Simulation summary

r²SCAN+rVV10 gives Mo on the Hf site (Mo<sub>Hf</sub>) (13-fold site) in Hf<sub>3</sub>Cu in P4/mmm, no. 123 (1 in every 24 substituted) a density of states within about 0.4 eV of the Fermi energy of 0.861 states/eV per atom.

TASK gives K<sub>2</sub>CdO<sub>2</sub> in Pbcn, no. 60 a calculated widest band gap in the vicinity of the Fermi level of 3.218 eV and a calculated energy gap between occupied and unoccupied states of 3.218 eV.

r²SCAN predicts that a neutral Nb vacancy (15-fold site) in Nb3AlC in Cmcm (30-atom cell) has a largest host-atom relaxation distance of 0.243 Å.

r²SCAN-L predicts that ScBiO<sub>4</sub> in P2/c, no. 13 (remark: doubtful) has a directionally averaged hole effective mass (harmonic mean) of 2.321 mₑ.